Simulation summary

compound, symmetry, case, functional, remark, result, experiment
rocksalt ZnO, -, -, vdW-DF-cx, -, computed smallest direct gap 2.238 eV, "ZnO (wurtzite, P63mc): band gap = 3.37 eV (bulk)"
CrVS4, "P2/m, no. 10", under biaxial strain of -2% in the (001) plane, PBE+D3(BJ), -, lattice constant a 5.310 Å; lattice constant b 3.134 Å; lattice constant c 5.685 Å; density 4.057 g/cm³; mean distance to the nearest neighbour 2.304 Å; shortest distance from V to its first shell of neighbours 2.309 Å, -
Al4N3P, P-6m2, -, HSE06@PBE, -, computed band gap 2.1 eV, -
Ba2TiVS6, "P-3m1, no. 164", "under biaxial strain of +2.25% in the (0001) plane, other dimensions fixed", PET-OMat-S (machine-learned potential), -, "energy relative to the unstrained cell 7.426 meV/atom; mean in-plane stress, positive in tension 2.199 GPa", -
B2 TaMo, -, under biaxial strain of +1.5% in the (111) plane, DFT (r2SCAN), -, volume 17 Å³ per atom, -
TiGePTe2, -, "sheet, -2% biaxial strain in its plane", DFT (PBEsol), -, lowest optical phonon at the zone centre (negative if imaginary) 54.53 cm⁻¹, -
BiSbSe3, -, "2D sheet, -1% equibiaxial in-plane strain", DFT (r2SCAN), doubtful, ionization energy 5.8 eV, -
Pb4Si3C, "P3m1, no. 156", -, SevenNet-l3i5 (machine-learned potential), -, bulk modulus 47 GPa, -
Cr2PI, "Pmn21, no. 31", uniaxial strain ∥ [001]: +1%, DFT (PBE), -, lattice constant a 3.759 Å; lattice constant b 6.671 Å; lattice constant c 6.379 Å; density 5.436 g/cm³; mean distance to the nearest neighbour 2.562 Å; shortest distance from Cr to its first shell of neighbours 2.407 Å, -
SnSi7C8, P3m1, -, r²SCAN+D3(BJ), -, volume 11 Å³ per atom, -
α-quartz GeO2, -, -, PBE0, -, computed band gap 6.1 eV, "band gap = 6.6 eV (hexagonal, quartz type)"
HfGeO4, "Pmn21, no. 31", using the HfTiO4 cell parameters, vdW-DF2, -, electron effective mass 0.68 electron masses, -